Calculated properties

| crystal | space group | method | transverse acoustic velocity vT in polycrystalline form [km s⁻¹] | θD^el [K] |
|---|---|---|---|---|
| BiPbK₂Sb | Ima2 | PET-MAD-S 1.6 (machine-learned potential) | 1.121 | 105.9 |